First-principles data

Compound & Symmetry & System & Functional & M$_{biaxial}$ (small-strain limit) [GPa] \\
\hline
AlAs & F$\bar{4}$3m & under equibiaxial tensile strain in the (111) plane, relaxed along the normal & DFT-r2SCAN & 173 \\